DFT results

Crystal; Space group; System; Method; Remark; Surface energy [J m-2]
LaSeS; P4bm; (221) surface; DFT-r2SCAN; may be polar; 0.58